First-principles data

The (10-10) surface of trigonal Cd3MgZn2O6 (space group P31m, No. 157) (d_slab = 10.1 Å) was studied in DFT (LDA), where its electron affinity equals 4.93 eV.